CaCoRuGe2 [C2]; vdW-DF3-opt2 (remark: doubtful: it includes the strain energy of another functional's geometry); energy relative to the I-4m2 order: -4.794 meV/atom
BaMgAu2Zn [C2]; BEEF-vdW (remark: doubtful: it includes the strain energy of another functional's geometry); energy relative to the I-4m2 order: 6.226 meV/atom
CrHfCN [P2<sub>1</sub>/c]; GAM (remark: doubtful: it includes the strain energy of another functional's geometry); energy relative to the I-4m2 order: -4.920 meV/atom
RbNaCdTe<sub>2</sub> [P2/c]; PBEsol; energy relative to the I-4m2 order: -9.815 meV/atom
ordered Mg<sub>0.2</sub>Cd<sub>0.4</sub>Hg<sub>0.4</sub>Se [Imm2]; PBEsol (remark: doubtful: it relaxed to a cell whose proportions differ from the given one's by over 8%); energy relative to the I-4m2 order: 0.897 meV/atom
RuNi<sub>2</sub>Pt<sub>2</sub>Pd [I4mm]; r²SCAN (remark: doubtful); energy relative to the I-4m2 order: 10.46 meV/atom
SrCuNiP<sub>2</sub> [C2]; optPBE-vdW (remark: doubtful: it includes the strain energy of another functional's geometry); energy relative to the I-4m2 order: -6.848 meV/atom
CeIrCoSi<sub>2</sub> [F222]; N12 (remark: doubtful: it includes the strain energy of another functional's geometry); energy relative to the I-4m2 order: -1.941 meV/atom
ordered Hf<sub>0.5</sub>Zr<sub>0.5</sub>Ga [C2]; vdW-DF2 (remark: doubtful: it includes the strain energy of another functional's geometry); energy relative to the I-4m2 order: -1.997 meV/atom
In<sub>2</sub>Ga<sub>2</sub>BAs<sub>5</sub> [Imm2], Imm2 chemical order, 20% hetero-pairs; BEEF-vdW (remark: doubtful: it includes the strain energy of another functional's geometry); energy relative to the I-4m2 order: -4.103 meV/atom
ordered Mg<sub>0.2</sub>Cd<sub>0.4</sub>Zn<sub>0.4</sub>O [C2]; MACE-MPA-0 (machine-learned potential); energy relative to the I-4m2 order: -2.705 meV/atom
ordered In<sub>0.2</sub>Ga<sub>0.4</sub>Al<sub>0.4</sub>P [Imm2]; SevenNet-l3i5 (machine-learned potential); energy relative to the I-4m2 order: -3.918 meV/atom
LaMnRuP<sub>2</sub> [C2]; vdW-DF-C09 (remark: doubtful: it includes the strain energy of another functional's geometry); energy relative to the I-4m2 order: -22.86 meV/atom
CsLiCdSe<sub>2</sub> [P2/m]; PET-MAD-S 1.6 (machine-learned potential); energy relative to the I-4m2 order: 9.273 meV/atom
SrCuMnGe<sub>2</sub> [C2]; vdW-DF2 (remark: not the ground state; doubtful: it includes the strain energy of another functional's geometry); energy relative to the I-4m2 order: 16.86 meV/atom
ordered PbS<sub>0.25</sub>Se<sub>0.5</sub>Te<sub>0.25</sub> [Fmmm]; PET-MAD-S 1.6 (machine-learned potential); energy relative to the I-4m2 order: -7.955 meV/atom